Calculated properties

With vdW-DF-C09, we obtain for Ba-site Rb (12-fold site) in Ba2CaAu in R3m (25% Rb-doped) a density of electronic states g(E) within roughly 0.4 eV on either side of the Fermi level of 0.777 states/eV per atom. With hybrid DFT (HSE06), we obtain for Pt-site Ag (11-fold site) in MnPt5P in P4/mmm (substituted fraction x = 1/20) a density of electronic states g(E) within roughly 0.4 eV on either side of the Fermi level of 0.267 states/eV per atom, an electron spin polarization in an energy window around EF of 13.86 % and a largest local magnetic moment (spin contribution) of 4.471 Bohr magnetons.